Crystal & Space group & Theory & Remark & ΔE$_{mix}$ vs. I41md NbP and I41md TaP [meV/atom] \\
\hline
ordered Ta$_{0.5}$Nb$_{0.5}$P & Pc, No. 7 & HSE03 & doubtful: it includes the strain energy of another functional's geometry & -0.921 \\